Computed values

We ran DFT (r2SCAN) on substitutional Al solute on the Ru site at a coherent (111) twin boundary in ruthenium in No. 225 (remark: this method missed its lab check; the reference site may not be converged) and found that its Δγ per 1% of sites (dilute random solution estimate) is 4.7 mJ/m². When substitutional Mn solute on the Ag site at a coherent (111) twin boundary in silver in No. 225 is calculated with DFT (r2SCAN) (remark: this method missed its lab check), the Δγ per 1% of sites (dilute random solution estimate) is 0.0 mJ/m².